magnesium interstitial in amorphous NbN, relaxed from the largest voids, site-averaged by PBEsol on r2SCAN geometries (remark: the same calculation in r2SCAN missed its lab check; a learned potential made the glass; the glass settled further at some sites; single hops understate the barrier to diffusion) → E_m of the easiest single hop 1.36 eV